Simulation summary

Task: estimate the r²SCAN+SOC result for p-type carriers in R-niobium pentoxide.
Answer: thermoelectric power at 600 K and a carrier density of 1e+18 cm⁻³ 776 μV K⁻¹, thermoelectric power at 600 K and a carrier density of 1e+19 cm⁻³ 578 μV K⁻¹, thermoelectric power at 600 K and a carrier density of 1e+20 cm⁻³ 381 μV K⁻¹ and thermoelectric power at 600 K and a carrier density of 1e+21 cm⁻³ 197 μV K⁻¹

Task: estimate the r2SCAN result for Bi<sub>2</sub>Cu<sub>2</sub>O<sub>2</sub>TeSe (P4mm, #99).
Answer: E<sub>hull</sub> 24 meV/atom, crystal binding energy relative to isolated atoms 3.51 eV per atom, crystallographic density D<sub>x</sub> 8.82 g/cm3 and ΔH<sub>f</sub> (incl. SOC) -0.554 eV per atom

Q: What does r²SCAN+rVV10 give for AlPSe<sub>3</sub>S (P1, #1) (temp. 300 K)?
A: The lattice thermal conductivity along the a axis within a single 100 nm grain is 2.7 W/(m·K), the κ<sub>L</sub> ∥ b (within one 100 nm grain) is 2.6 W/(m·K) and the κ<sub>L</sub> ∥ c (within one 100 nm grain) is 3.0 W/(m·K).

Q: What does r2SCAN give for Mg<sub>3</sub>Pd<sub>4</sub>Zn (I4/mmm, #139)?
A: The Drude plasma energy is 6.8 eV, the root-mean-square Fermi velocity is 1.09 ×10⁶ m/s, the logarithmic moment ω<sub>ln</sub> of the Eliashberg function is 14 meV, the Allen–Dynes root-mean-square phonon frequency ω<sub>2</sub> is 19 meV, the EPC constant λ × second moment of the phonon energy ⟨ω²⟩ is 53 meV² and the phonon energy at which the cumulative electron-phonon coupling λ(ω) reaches half its total is 14 meV.

Q: What does r2SCAN give for Lu6WO12 (R-3) (remark: without LO-TO splitting)?
A: The maximum zone-center phonon frequency (no LO-TO splitting) is 806 cm^-1.

Task: estimate the r²SCAN+rVV10 and r²SCAN result for Cd<sub>3</sub>Se<sub>2</sub>S (Cc, #9).
Answer: maximum thickness-shear-mode (TSM) coupling coefficient k² 3.4 %, highest e<sub>31</sub>,f under substrate clamping 0.30 C m⁻² and maximum energy harvesting figure of merit 1.0 GPa

Q: What does r2SCAN give for Ba2CuSi2O7 (P-421m) (at 300 K)?
A: The lattice thermal conductivity along the a axis within a single 100 nm grain is 1.6 W/(m·K), the κ<sub>L</sub> ∥ b (within one 100 nm grain) is 1.6 W/(m·K) and the κ<sub>L</sub> ∥ c (within one 100 nm grain) is 1.0 W/(m·K).

Task: estimate the r2SCAN result for ScP5 (P21/m).
Answer: α<sub>e</sub> 0.114, conduction-band polaron binding energy 3.5 meV, electron polaron effective mass 0.42 m_e, hole Fröhlich parameter α<sub>h</sub> 0.151, E<sub>b</sub> (hole polaron) 4.6 meV and polaron-renormalized hole effective mass 0.74 m_e